Calculated properties

[SevenNet-0 (machine-learned potential)] CoAgAu5 (space group R3m, rhombohedral): G_H = 13.57 GPa, Young's modulus (Voigt–Reuss–Hill average) = 39.16 GPa, elastic tensor component C11 = 141.8 GPa, elastic tensor component C12 = 117.4 GPa, elastic tensor component C13 = 94.37 GPa, elastic tensor component C33 = 130.9 GPa
[optB88-vdW] YTiNi (space group Pnma, orthorhombic), with the lattice vectors of ScTiNi: DOS within ~0.4 eV of E_F = 0.911 states/eV per atom
[RPA@r²SCAN] CaInCl3 (space group R3m, rhombohedral): E_form = -2.00 eV/atom
[DFT (PBEsol)] pyrochlore Lu2V2O7: atomic volume = 10.9 Å^3/atom
[optB88-vdW] La2CoGa8 (space group P4/mmm): DOS within ~0.4 eV of E_F = 0.427 states/eV per atom
[MACE-MPA-0 (machine-learned potential)] Ni6FeIr (space group P-3m1): frequency of the lowest Γ-point optical mode (negative values denote imaginary frequencies) = 89.66 cm^-1
[SevenNet-0 (machine-learned potential)] MnPt2Al4 (space group R-3m, rhombohedral): frequency of the lowest Γ-point optical mode (negative values denote imaginary frequencies) = 72.61 cm^-1
[DFT (PBEsol)] LaScAl2O6 (space group P4/mmm, tetragonal), under 9 GPa pressure: calculated band gap = 2.03 eV
[LAK] Ni4AuAl3 (space group P4/mmm) (remark: doubtful: it includes the strain energy of another functional's geometry): E_form = -0.40 eV/atom
[DFT (PBEsol)] KAg3CdC6N6 (space group P312, trigonal), +1.5% (0001) biaxial strain: atomic volume = 19.9 Å^3/atom
[DFT (PBEsol)] HfV2C2 (space group Immm), on the lattice of TiV2C2: DOS within ~0.2 eV of E_F = 0.359 states/eV per atom
[hybrid DFT (HSE06)] MnRu2As (space group P4/mmm), spins 120° spiral: DOS within ~0.4 eV of E_F = 0.459 states/eV per atom, maximum atom-resolved spin moment = 3.941 μB
[DFT (r2SCAN)] Hf6CuTeSe (space group P-6, hexagonal): DOS within ~0.2 eV of E_F = 0.453 states/eV per atom
[MS1] Au8In2Sb (space group C2/m, monoclinic) (remark: doubtful: it includes the strain energy of another functional's geometry): E_form = -0.09 eV/atom
[EV93] TiAg (space group Pm-3m, cubic), with the lattice vectors of TiCo: DOS within ~0.2 eV of E_F = 1.568 states/eV per atom, mean Fermi velocity ⟨v_F⟩ = 2.815 10⁵ m/s
[PET-OMat-S (machine-learned potential)] Ca2Cd3Cu2 (space group C2/m, monoclinic), -0.8% (001) biaxial strain: strain energy per atom = 0.597 meV/atom, average in-plane stress (tensile positive) = -0.551 GPa